{"formula": "CaFeOTe", "sg": "P21/m", "case": "-2% biaxial strain in the (001) plane", "xc": "PBEsol", "largest spin moment on one atom [μB]": 3.089, "energy relative to the unstrained cell [meV/atom]": 7.286, "mean in-plane stress, positive in tension [GPa]": -3.038}
{"formula": "μ-Mo6Fe7", "xc": "PBEsol", "remark": "doubtful", "volume [Å³/atom]": 12.4}
{"formula": "C8H8N18O8", "sg": "No. 2", "case": "-1% biaxial strain in the (001) plane", "xc": "SevenNet-0+D3(BJ) (machine-learned potential)", "remark": "doubtful: it relaxed to a cell whose proportions differ from the given one's by over 8%", "energy relative to the unstrained cell [meV/atom]": 0.060, "mean in-plane stress, positive in tension [GPa]": -0.104}
{"formula": "AlTi4C2O", "sg": "No. 187", "xc": "OFR2", "density of states within about 0.2 eV of the Fermi level [states/eV per atom]": 0.374}